Calculated properties

With HISS, we obtain for a near-interface V_O–H defect in the a-Al<sub>2</sub>O<sub>3</sub>/β-Ga<sub>2</sub>O<sub>3</sub>(-201) stack (0.7 Å from interface 2 on the amorphous Al<sub>2</sub>O<sub>3</sub> side) (remark: one site in one model; shallow levels aren't counted; the passivant doesn't stay bonded at the defect; its depth differs with its charge) a stable charge with the Fermi level at the VBM of β-Ga2O3 of 3 e and a stable charge with the Fermi level at the CBM of β-Ga2O3 of 1 e.